r2SCAN meta-GGA predicts that CdAg2SiS4 (Pc, #7) has a formation enthalpy of -0.58 eV/atom. r2SCAN+rVV10 gives ZnPm6Se4 (Cmcm, #63) a formation enthalpy of -1.61 eV/atom. r2SCAN meta-GGA predicts that hexagonal BiPO4 (P3_121, #152) has a formation enthalpy of -2.08 eV/atom. In experiments on BiPO4 (monoclinic, P21/c), the formation enthalpy is -1173 kJ/mol. HSE06+D3 gives TlKBr4 (Pnna, #52) a formation enthalpy of -1.06 eV/atom. r2SCAN meta-GGA predicts that Fe5Co4 (I4/mmm) has a formation enthalpy of -0.20 eV/atom. r2SCAN+rVV10 predicts that HgZr3O (Cmcm, #63) has a formation enthalpy of -1.34 eV/atom. r2SCAN meta-GGA gives Pd2Si (P-62m) a formation enthalpy of -0.68 eV/atom. Experimentally, it has a formation enthalpy of -240.2 kJ/mol, or -0.8297 eV/atom. r2SCAN+U gives LiV(PO4)F (P-1) a formation enthalpy of -2.74 eV/atom. r2SCAN meta-GGA gives ZrCaGe2O7 (C2, #5) a formation enthalpy of -2.68 eV/atom. r2SCAN+rVV10 predicts that VCsO3 (Pbcm, #57) has a formation enthalpy of -2.59 eV/atom. r2SCAN+rVV10 gives BaBS3 (P1) a formation enthalpy of -1.28 eV/atom. r2SCAN meta-GGA predicts that Mn5SiC (Cmcm, #63) has a formation enthalpy of -0.18 eV/atom. r2SCAN+rVV10 predicts that LiBi (Fm-3m) has a formation enthalpy of -0.06 eV/atom. r2SCAN+rVV10 gives K2Zn3GeP4 (Cm) a formation enthalpy of -0.43 eV/atom. r2SCAN meta-GGA gives La3ZnO (Cmcm) a formation enthalpy of -1.33 eV/atom. r2SCAN meta-GGA gives Nb2GaC MAX phase (P63/mmc) a formation enthalpy of -0.61 eV/atom. r2SCAN meta-GGA gives In5Ba (P6/mmm, #191) a formation enthalpy of -0.35 eV/atom. r2SCAN meta-GGA predicts that La2OS2 (P21/c) has a formation enthalpy of -3.00 eV/atom. r2SCAN meta-GGA predicts that Al4Mg8Ca (I4/mmm, #139) has a formation enthalpy of -0.07 eV/atom. r2SCAN meta-GGA predicts that In2Ag6Mg (P4_2/mnm, #136) has a formation enthalpy of -0.08 eV/atom. r2SCAN meta-GGA predicts that AgLaF4 (P4/mmm, #123) has a formation enthalpy of -3.33 eV/atom. r2SCAN meta-GGA predicts that Cu3Na3P2 (R-3m, #166) has a formation enthalpy of -0.41 eV/atom. r2SCAN+rVV10 predicts that InTe2 (Cmcm, #63) has a formation enthalpy of -0.29 eV/atom. HSE06 hybrid DFT predicts that CuY4I5 (C2/m, #12) has a formation enthalpy of -1.13 eV/atom. r2SCAN+U predicts that wolframite-type MoNiO4 (P2/c, #13) has a formation enthalpy of -1.74 eV/atom. As measured, MoNiO4 (C2/m) has a formation enthalpy of -251.3 kcal/mol (298 K). r2SCAN meta-GGA gives Ag3Mg4 (I4/mmm, #139) a formation enthalpy of -0.19 eV/atom. optB86b-vdW gives PdTe2 (P-3m1, #164) a formation enthalpy of -0.33 eV/atom. In experiments on PdTe2 (P-3m1), the formation enthalpy is -75.75 kJ/mol, or -0.2617 eV/atom (298.15 K, solution calorimetry). r2SCAN meta-GGA predicts that AlZn2Cu3 (Cmmm, #65) has a formation enthalpy of -0.16 eV/atom. r2SCAN meta-GGA predicts that UCrO4 (Pbcn, #60) has a formation enthalpy of -3.10 eV/atom. r2SCAN meta-GGA predicts that Mo2Sm2C3 (C2/m, #12) has a formation enthalpy of -0.36 eV/atom. r2SCAN meta-GGA predicts that ZrSrP2 (R-3m, #166) has a formation enthalpy of -1.43 eV/atom. r2SCAN+rVV10 gives MgNd3O (Pm-3m, #221) a formation enthalpy of -1.33 eV/atom.